Computed values

## Ta3Zr2C5(110) surface (space group I4/mmm, tetragonal), 9.1 Å film
DFT-PBEsol results
γ_surf: 1.63 J m⁻²

## Mg2SeTe (space group P3m1), (11-20) surface, 11.0 Å film
DFT-HSE06 results
γ_surf: 0.33 J m⁻²

## InAg3Au(11-20) surface (space group R3m, rhombohedral), 7.4 Å film
DFT (LDA) results
remark: doubtful: it includes the strain energy of another functional's geometry
γ_surf: 1.17 J m⁻²

## CrTa3(110) surface (space group P4/mmm, tetragonal), 4.5 Å film
HISS+SOC results
remark: doubtful: it includes the strain energy of another functional's geometry
γ_surf: 3.05 J m⁻²

## AlCu2BS4(100) surface (space group I-4, tetragonal), 10.1 Å film
MS1 results
remark: doubtful: it includes the strain energy of another functional's geometry
γ_surf: 1.07 J m⁻²

## bismuth orthoborate(100) surface (space group P21/c, monoclinic), 12.4 Å film
PBEsol+D3(BJ) results
remark: doubtful: it includes the strain energy of another functional's geometry
γ_surf: 0.57 J m⁻²

## GaCr4(101) surface (space group I4/m, tetragonal), 7.9 Å film
DFT (LDA) results
remark: doubtful: it includes the strain energy of another functional's geometry
γ_surf: 3.26 J m⁻²

## NbTa2ZrN4(110) surface (space group P4mm, tetragonal), 11.0 Å film
DFT-PBEsol results
γ_surf: 1.41 J m⁻²

## Al5Ni(110) surface (space group P4/mmm, tetragonal), 5.9 Å film
DFT-r2SCAN results
γ_surf: 1.32 J m⁻²

## orthorhombic calcium metaplumbate(001) surface, 5.7 Å film
DFT-HSE06 results
γ_surf: 0.92 J m⁻²

## Sc2RuNi (space group Fm-3m), (110) surface, 6.7 Å film
PET-OMat-S (machine-learned potential) results
γ_surf: 1.59 J m⁻²

## La2AgCu (space group Pmn21), (100) surface, 9.4 Å film
HISS+SOC results
remark: doubtful: it includes the strain energy of another functional's geometry
γ_surf: 0.95 J m⁻²

## Pd3NbZr4(110) surface (space group P4/mmm, tetragonal), 4.8 Å film
DFT-HSE06 results
remark: doubtful: it includes the strain energy of another functional's geometry
γ_surf: 1.61 J m⁻²

## Pd7Ti3(100) surface (space group C2/m, monoclinic), 13.7 Å film
DFT-r2SCAN results
γ_surf: 1.98 J m⁻²

## RuMnCrAs(110) surface (space group F-43m, cubic), 8.3 Å film
PET-OMat-S (machine-learned potential) results
γ_surf: 1.29 J m⁻²

## Sc2BaS3(11-20) surface (space group P-3m1, trigonal), 9.5 Å film
optB88-vdW results
γ_surf: 0.93 J m⁻²